Compound, Space group, System, Theory, Remark, Result
amorphous indium zinc oxide with an atomic In:Zn ratio of 2:1, -, "O atom (bonded to 3 In and 1 Zn; 3.20 Å from the defect) at an O vacancy (charge 0; the missing O was bonded to 3 In; nearest metals In at 1.7 Å, In at 2.3 Å, In at 2.5 Å, In at 3.0 Å and In at 3.2 Å)", LAK on r2SCAN geometries, such values missed their lab check; a learned potential made the glass; the structure isn't a minimum in HSE06, ¹⁷O quadrupolar coupling constant C_Q -2.03 MHz
adsorbed Bi cluster of size n = 4 on Rh(111), -, unreacted with the surface, r2SCAN+rVV10, "this method missed its lab check; a larger cell may hold a lower, longer shape; the program warned about an electronic state; the slab's magnetism may be an artefact", ΔE(upright or heaped − flat-lying) 3.58 eV
TS for inward diffusion of C at Mo(100), -, "1.3 C atoms/nm², between its most stable site on the surface and that up to 2.15 Å deep", rev-vdW-DF2, -, largest host-lattice atomic displacement u_max 1.05 angstrom; lattice distortion energy of the host 2.37 eV
OH-terminated amorphous InGaZnO₄ (6.9 OH nm⁻²), -, "band of the antisymmetric Mo-O stretch of O bonded to Mo (one mode per cell) at the reacting site before the step O-MoO2Cl* + H2O → O-MoO2(OH)* + HCl (earlier: MoO2Cl2 binds at O-H and loses Cl as HCl), 1.2 nm² cell", r2SCAN+rVV10, "not checked against measurements; one small patch, and a learned potential made the glass", out-of-plane IR intensity per cell 38 km/mol
single Sb atom adsorbed on monolayer 1T-PtS₂, -, -, PBEsol, not checked against measurements; functionals disagree on its spin, "E_ads (vs. isolated atom, negative = bound) -0.944 eV"
pristine (110) face of RuAl, -, "ordered monolayer of the carboxylic acid C11H5F17O2 (R-COOH → RCOO* + ½ H2, R = 1H,1H,2H,2H-perfluorodecyl), 2.28 molecules per nm², 2 per cell", rev-vdW-DF2, r2SCAN+rVV10's magnetism here may be an artefact, no. of gauche bonds in tails 1 per cell; average number of bonds to the surface 2 per molecule; mean bond length between adsorbate O and surface Al 1.89 angstrom; mean bond length between adsorbate O and surface Ru 2.15 angstrom
aqueous oxidation of the Si-B bond of SiH2(OH)-BH3⁻ (a cluster model of boron-doped silicon) by H2O2 with HCl, -, "3 further explicit waters, etchant at 1 mol/L, its parts already together, one-step oxidation", PBE0-D3(BJ)/SMD//B3LYP-D4, this method missed its lab check; another of the molecules may react from a side branch more easily; a lower path may exist, "Gibbs energy of activation at 25 °C taken as the largest increase from the reactants or any preceding minimum on or off the reaction path 97.9 kJ mol⁻¹; log₁₀(k_TST/s⁻¹) per bond (25 °C, [preassociated etchant] = 1 M) -4.4"
beta-Ga2O3, C2/m, "Sr on Ga's site, charge 0, spin 1/2, on the Ga site with 6 O at a mean 2.00 Å, about C1 symmetry, nucleus: O with 3 Ga at 1.86 to 2.05 Å, 2.38 Å from the atom with the most spin", r2SCAN on HSE06 geometries, "a lower, rearranged state exists; in a test radical the isotropic part was over 25% off the all-electron value", a_iso(¹⁷O) -75.7 MHz; anisotropic ¹⁷O hyperfine coupling constant b (A∥ = a + 2b) -51.8 MHz
"Ge(100)-(2×1), with one H on each dimer atom", -, "Ga atom (in C2H6Ga; bonded to 2 C, and to Ge of the surface) of the adsorbed product of the step Ge-H* + GaMe3 → Ge-GaMe2* + CH4, coverage 0.78 per nm²", PBEsol ΔSCF on r2SCAN+rVV10 geometries, "its lab check passed, but had no case like this; its calibration, in a metal, may not carry over; the product may have lower forms", "Ga 2p3/2 BE (vs. E_vac of the adsorbate-free surface, one-point calibration to experiment) 1121.61 eV"
2H-WS₂, P6₃/mmc, "Ta–vacancy complex (TaW–VW), 2H polytype, at the measured lattice, charge -1, atom: S with 1 W at 2.37 Å and 1 Ta at 2.40 Å, 2.4 Å from the defect", r2SCAN ΔSCF, "such values missed their lab check, which had only other elements", S 2p core-level shift (CLS) referenced to the ideal bulk crystal -1.84 eV; initial-state S 2p binding-energy shift with respect to the pristine crystal -1.49 eV; core-hole screening component of the sulfur 2p XPS chemical shift vs. the defect-free crystal -0.35 eV
quartz (SiO₂), P3₂21, "C–Hf complex (CSi–HfSi), charge +1, spin 1/2, about C1 symmetry, nucleus: Si with 4 O at 1.61 to 1.62 Å, 3.94 Å from the atom with the most spin", PBEsol on HSE06 geometries, the isotropic part lacks core polarization, A_iso(²⁹Si) 2.22 MHz; A_dip(²⁹Si) (A∥ = A_iso + 2A_dip) -0.24 MHz
cubic diamond (C), -, "S–H complex (S_C–Hᵢ), charge 0, Cs symmetry, atom: the defect's H, with 1 S as neighbours", r2SCAN, -, Einstein frequency along the stiffest axis (all other atoms fixed) 3106 cm^-1; Einstein-oscillator wavenumber ν̃_E for one atom vibrating along its second-stiffest axis in an otherwise rigid lattice 1986 cm^-1; lowest principal Einstein frequency of the atom with the rest of the lattice held fixed 1763 cm^-1
bare (001) surface of monoclinic HfO₂, -, "C atom (bonded to 3 H and Si; one of 5 alike) of intact adsorbed SiMe3(NHSiMe3), coverage 0.95 per nm²", HSE06 ΔSCF on r2SCAN+rVV10 geometries, "its lab check passed, but had no case like this; the surface is metastable, as it has a lower form; at best metastable, as a reacted form is lower; a bond of the surface opens", "C 1s BE (vs. E_vac of the adsorbate-free surface, one-point calibration to experiment) 289.61 eV"
gaseous Ti(C9H20N3)2Cl2 (C9H20N3 has SMILES CCN=C([N-]C(C)(C)C)N(C)C), -, "from the crystal with space group P21/c, 4 formula units per primitive cell, hypothetical packing copied from the Zr analogue, an ordered model of a disordered crystal", rev-vdW-DF2, -, dipole moment 7.17 D; average Ti–Cl bond length 2.300 angstrom; average Ti–N bond length 2.100 angstrom
"near-interfacial V_O defect with one S atom added, a-SiO₂ on a-InGaZnO₄", -, 3.3 Å into the amorphous InGaZnO4 from interface 1, HSE06, one site in one model, "total spin magnetic moment (q = +1) 1 μ_B; length of the shortest bond formed by the S atom, with Ga, charge state +1 2.285 angstrom; IAO charge of the S atom, charge state +1 -0.35 e; maximum Hirshfeld spin moment on a single atom (S), charge state +1 0.41 μ_B"
COOH adsorbate on Ru(10-15) predosed with 1.2 dmpd per square nanometre, -, "1.69 nm² cell, dmpd: 2,4-dimethylpentadienyl", rev-vdW-DF2, -, "shortest O-Ru distance (adsorbate O, surface Ru) 2.14 angstrom; shortest C-Ru distance (adsorbate C, surface Ru) 2.02 angstrom; longest oxygen-carbon bond length in the adsorbate 1.35 angstrom; length of the O–H bond in the adsorbed state 0.98 angstrom"
silicon-rich hydrogenated amorphous silicon nitride (SiN:H) with 13% H (modelled as Si52N56H16), -, "one HF molecule, at one cell's lowest site, centred 2.29 Å from the nearest atom of the undisturbed glass, closest contact H to N 1.62 Å, at rest", r2SCAN+rVV10, "the glass is a bond-switching model; for the intact gas, which may also react with the glass", sum of the net Bader charges of the molecule's atoms -0.09 e; molecular bond length 0.990 angstrom; greatest distance moved by any atom of the glass 0.28 angstrom; strain energy E_strain of the host glass 0.10 eV
4H-SiC, P6₃mc, "Sc–Sc complex (ScSi–ScSi), 4H polytype, charge -1, spin 1/2, on the quasi-cubic site of Si and the quasi-cubic site of Si, about C1 symmetry", DD-PBE0 on HSE06 geometries, -, total carbon spin population 0.85 electrons; total scandium spin population 0.12 electrons; total silicon spin population 0.03 electrons
amorphous indium gallium oxide with an atomic In:Ga ratio of 1:5, -, "In atom (bonded to 5 O; 3.88 Å from the defect) at an O vacancy (charge +2; the missing O was bonded to 1 In and 2 Ga; nearest metals Ga at 1.9 Å, In at 2.2 Å, Ga at 2.3 Å, Ga at 3.2 Å and Ga at 3.3 Å)", r2SCAN, "such values missed their lab check, which had only other elements; a learned potential made the glass; the sign means little, as η is near 1", ¹¹⁵In quadrupolar coupling constant C_Q 199 MHz; quadrupolar asymmetry parameter η_Q 0.97
amorphous indium zinc oxide with an atomic In:Zn ratio of 1:3, -, "O atom (bonded to 4 Zn; 3.81 Å from the defect) at two interstitial H from a split H2 (charge 0; as one H on metal and a hydroxyl; the metals nearest to either H are Zn at 1.6 Å, Zn at 2.3 Å, Zn at 2.4 Å, Zn at 2.4 Å and Zn at 2.6 Å)", r2SCAN, such values missed their lab check; a learned potential made the glass, ¹⁷O quadrupolar coupling constant C_Q 0.82 MHz; quadrupolar asymmetry parameter η_Q 0.85
BH₂N(C(CH₃)(NCH₃))(CH₃)* → Me-amd* + BH₂* on the Ni(111) surface, -, "Me-amd: N,N'-dimethylacetamidinate", harmonic transition-state theory on r2SCAN+rVV10//rev-vdW-DF2, "the same calculation in rev-vdW-DF2 missed its lab check on barriers; a lower, chelated state may have been missed", "log10(k_1/s⁻¹), forward step, T = 200 °C 4.0; log10(k_1/s⁻¹), forward step, T = 300 °C 5.7; log10(k_1/s⁻¹), forward step, T = 400 °C 6.9"
gallium segregated at the Mo(110)∥Ru(0001) coincidence interface, -, "one solute atom per 1.05 nm², matched at 15:16 surface cells, rotated by 24.7°, Ru strained by 3% and 0.9%", RPBE, "the same calculation in r2SCAN missed its lab check; an idealized interface, with no sites tried inside the Ru", "change in Griffith work of interfacial separation per solute atom (Rice-Wang, negative if embrittling), solute on the molybdenum fracture surface -0.78 eV"
bare β-Si3N4(0001), -, "C atom (in C5HF6O2; bonded to H and 2 C, and to Si of the surface) of reacted hexafluoroacetylacetone (enol) (split into C5HF6O2 (on N and Si) and H (on N)), coverage 0.67 per nm²", r2SCAN ΔSCF on r2SCAN+rVV10 geometries, "not checked against measurements; the surface is metastable, as it has a lower form; other products may be lower", ΔE_B(C 1s) relative to C bound to H and 2 C in gaseous H(hfac) -1.61 eV; initial-state part of the C 1s shift (relative to C bonded to H and 2 C in gaseous Hhfac) 0.05 eV; final-state (screening) part of the C 1s shift (relative to C bonded to H and 2 C in gaseous Hhfac) -1.66 eV
*MoCl₄ + *SiCl₃ → *MoCl₃ + *SiCl₄ on Si-terminated Mo₅Si₃(110), -, -, harmonic transition-state theory on RPBE//rev-vdW-DF2, "a bond is so stretched that an adsorbate may be little more than its pieces; close to its periodic image, so may depend on the cell's size; the barrier may be far too high, as the path may not begin at the reactant's lowest pose; the path's real top is probably higher; only an estimate, as no saddle converged", "log10(k_f/s⁻¹) at 200 °C, per site at unit coverages -10.0; log10(k_f/s⁻¹) at 300 °C, per site at unit coverages -6.0; log10(k_f/s⁻¹) at 400 °C, per site at unit coverages -3.2"
SiF₄(g) + Si(CH₃)₃(N(CH₃)₂)(g) → SiF₃N(CH₃)₂(g) + SiF(CH₃)₃(g), -, -, ωB97M-V//ωB97X-D3(BJ), not checked against measurements, "ΔH‡ (298 K, singlet path, vs. separated reactants) 52.0 kJ mol⁻¹"
AlH(CH3)2 adsorbed on Al-terminated θ-CuAl2(001) precovered with 2.2 Me-amd per nm², -, "1.83 nm² cell, Me-amd: N,N'-dimethylacetamidinate", rev-vdW-DF2, the layer has a lower arrangement that the search missed, "shortest adsorbate-surface Al-Al bond length 2.78 angstrom; shortest H-Al distance (adsorbate H, surface Al) 1.78 angstrom; length of the Al–C bond in the adsorbed state 2.00 angstrom; length of the Al–H bond in the adsorbed state 1.74 angstrom"
unmodified platinum (111), -, "ordered monolayer of the phosphonic acid C11H25O4P (R-PO(OH)2 → RPO3H* + ½ H2, R = 11-hydroxyundecyl)", rev-vdW-DF2, "not checked against measurements; a small difference, which magnifies errors; at one density or more, includes a rearrangement of the surface", ΔE_rxn per additional molecule for a coverage change from 4.28 to 5.00 nm⁻² (exothermic if negative) -1.5 eV
BN, F-43m, "C on N's site next to C on N's site, charge +1, spin 1/2, about C2v symmetry, nucleus: B with 3 N at 1.51 to 1.53 Å, 1.93 Å from the atom with the most spin, mean of 2 alike", r2SCAN on HSE06 geometries, -, ¹¹B quadrupolar coupling constant C_Q 2.33 MHz; spin density integrated over the atom's Voronoi cell 0.028 electrons
Ni₄₈Al₁₂N₄₀ with an amorphous structure, -, "melt-quenched, begun with parallel moments", PBEsol, "some light atoms bonded to each other; partly a metal with trapped N2 molecules; its elements have begun to separate, so it may depend on the cell's size; not fully relaxed; a learned potential made the glass", average atomic moment magnitude 0.00 μ_B; largest atomic moment (magnitude) 0.08 μ_B
2H-AlN, -, "substitutional Pd on the Al site (PdAl), charge +1, spin 1, about C3v symmetry, nucleus: N with 3 Al at 1.93 to 1.94 Å and 1 Pd at 2.00 Å, 2.0 Å from the atom with the most spin", r2SCAN on HSE06 geometries, in a test radical the isotropic part was over 25% off the all-electron value, a_iso(¹⁴N) 1.14 MHz; ¹⁴N anisotropic hyperfine constant b (A∥ = a + 2b) -1.55 MHz
the reaction SiBrI3* → SiI3* + Br* on Si-terminated C49-TiSi2(021) (axes a < c < b), -, -, rev-vdW-DF2, not checked against measurements; the surface itself rearranges; an adsorbate has partly split, ΔE_r (each adsorbed species calculated separately) -1.82 eV
Ir(C₂H₄)₂(acac) adsorbed on Ir(211) precovered with 5.5 H per nm², -, "1.82 nm² cell, acac: acetylacetonate", RPBE//rev-vdW-DF2, the same calculation in rev-vdW-DF2 missed its lab check on clean surfaces; it may split as it lands, ΔΔE_ads vs. clean surface (positive = weaker binding) 1.00 eV